Simulation summary

Calculations on the (10-12) surface of SrZn2As2 (space group P-3m1, trigonal) (outermost layer As, subsurface Zn, from the bulk band edges) with DFT (r2SCAN) yield an electron affinity (EA) of 3.6 eV.

Calculations on the (010) surface of SrSi6N8 (space group Imm2, orthorhombic) (outermost layer 2 N, subsurface N, from the bulk band edges) with hybrid DFT (HSE06) yield an electron affinity (EA) of 2.2 eV.

Calculations on the (001) surface of Ca2CoTeO6 (space group P21/c) (ending in half a plane of Ca2O2 over 2 O, from the bulk band edges) with hybrid DFT (HSE06) yield an electron affinity (EA) of 1.2 eV.

With DFT (r2SCAN), we obtain for the (101) surface of chalcopyrite BeSnAs2 (outermost layer Sn, subsurface As, from the bulk band edges) an electron affinity (EA) of 4.0 eV.

Calculations on the (110) surface of Al2S3 (space group I41/amd, tetragonal) (outermost layer half a plane of Al, subsurface Al3S6, from the bulk band edges) with hybrid DFT (HSE06) yield an electron affinity (EA) of 4.0 eV.

With hybrid DFT (HSE06), we obtain for the (110) surface of AgPdAuF6 (space group P42nm) (ending in F over 2 F, from the bulk band edges) an electron affinity (EA) of 6.5 eV.

With hybrid DFT (HSE06), we obtain for the (001) surface of Cu2ZnSiTe2Se2 (space group C2, monoclinic) (outermost layer half a plane of Zn, subsurface Te, from the bulk band edges) an electron affinity (EA) of 4.0 eV.

Calculations on the (001) surface of CoGa2Se4 (space group I-4) (ending in half a plane of Ga over 2 Se, from the bulk band edges) with hybrid DFT (HSE06) yield an electron affinity (EA) of 3.7 eV.

Calculations on the (10-1) surface of Y2GeO5 (space group C2/c, monoclinic) (outermost layer O, subsurface O and Y, from the bulk band edges) with hybrid DFT (HSE06) yield an electron affinity (EA) of 2.2 eV.

Calculations on the (010) surface of C15H16AgN3O3S (space group P-1, triclinic) (outermost layer H (out of 3 H), subsurface H, half a plane of C, C, 2 H, H, C, 2 H (out of 3 H) and C, from the bulk band edges) with hybrid DFT (HSE06) yield an electron affinity (EA) of 1.1 eV.

With hybrid DFT (HSE06), we obtain for the (0001) surface of Ti2FeNiSb2 (space group R3m, rhombohedral) (outermost layer Ti, subsurface Fe, from the bulk band edges) an electron affinity (EA) of 2.4 eV.

With hybrid DFT (HSE06), we obtain for the (01-12) surface of Cs3Zr7BCl20 (space group R-3c, rhombohedral) (outermost layer 2 Cl, subsurface Zr, from the bulk band edges) an electron affinity (EA) of 3.2 eV.

Calculations on the (110) surface of Ag2CdSiTe2Se2 (space group C2, monoclinic) (outermost layer half a plane of Cd, subsurface Se, from the bulk band edges) with r2SCAN+rVV10 yield an electron affinity (EA) of 4.6 eV.

Calculations on the (010) surface of Dy3InS6 (space group Pnnm, orthorhombic) (outermost layer Dy, subsurface S and S, from the bulk band edges) with DFT (r2SCAN) (remark: 4f levels left out) yield an electron affinity (EA) of 3.8 eV.

Calculations on the (10-11) surface of CaGa2As2 (space group R-3m, rhombohedral) (outermost layer Ga, subsurface As, from the bulk band edges) with DFT (r2SCAN) yield an electron affinity (EA) of 3.0 eV.

Calculations on the (10-11) surface of 2H-AgFeO2 (space group P63/mmc) (ending in half a plane of Fe over O, from the bulk band edges) with hybrid DFT (HSE06) yield an electron affinity (EA) of 2.8 eV.